Formula & Case & Functional & Remark & Length of the Si–N bond [angstrom] & Shortest Si–C bond length [angstrom] & Longest Si-C bond distance [angstrom] & Height above the topmost non-hydrogen atom of the adsorbate-free surface [angstrom] \\
\hline
β-Ga$_{2}$O$_{3}$ (010) surface without adsorbates & Si atom (bonded to 2 N and 2 C) of intact adsorbed SiMe2(NMe2)2, adsorption density 0.73 nm⁻² & r2SCAN+rVV10 & the surface is metastable, as it has a lower form; at best metastable, as a reacted form is lower & 1.83 & 1.85 & 1.88 & 2.7 \\